monoclinic Ga₂O₃, Oᵢ-Al_Ga pair, charge -1, spin 1/2, on the Ga site with 6 O at a mean 2.00 Å, about C1 symmetry, nucleus: Ga with 5 O at 1.87 to 2.00 Å, 2.0 Å from the atom with the most spin
functional: DD-PBE0 on HSE06 geometries
remark: this charge is never the stable one
quadrupole coupling eQVzz/h of ⁶⁹Ga: -17.7 MHz
net spin on the atom (in its Voronoi cell): -0.009 electrons